Simulation summary

TPSS run on RbRuO3 [No. 166] (remark: doubtful: it includes the strain energy of another functional's geometry) finished: ΔHf = -1.17 eV per atom